Simulation summary

| Crystal | Space group | Theory | Density [g/cc] | Energy relative to competing phases [meV per atom] | E<sub>coh</sub> [eV per atom] | Density of states at the Fermi level [per eV per atom] |
|---|---|---|---|---|---|---|
| CrIr<sub>3</sub> | I4/mmm | DFT (r2SCAN) | 18.86 | 55 | 6.41 | 0.65 |